Simulation summary

LAK on r2SCAN geometries gives an O atom (bonded to 1 In, 2 Ga and 1 Zn; 3.14 Å from the defect) at interstitial H (charge -1; as H on metal; nearest metals Zn at 1.7 Å, Ga at 1.7 Å, Zn at 2.6 Å, Ga at 3.2 Å and In at 3.3 Å) in amorphous In-Ga-Zn-O (In:Ga:Zn = 1:1:2) (remark: such values missed their lab check; a learned potential made the glass; usually not the lowest form at this charge; includes a lasting rearrangement of the glass) a NQCC C_Q for ¹⁷O of 2.58 MHz.

DFT-r2SCAN gives an O atom (bonded to 1 Ga and 2 Zn; 2.83 Å from the defect) at an O vacancy holding one H (charge +1; as H on metal; the missing O was bonded to 1 In and 2 Ga; nearest metals Ga at 1.6 Å, Ga at 2.8 Å, In at 2.8 Å, In at 2.9 Å and Zn at 3.2 Å) in amorphous In-Ga-Zn-O (In:Ga:Zn = 1:2:1) (remark: such values missed their lab check; a learned potential made the glass) a NQCC C_Q for ¹⁷O of 4.53 MHz and a quadrupolar asymmetry parameter η_Q of 0.86.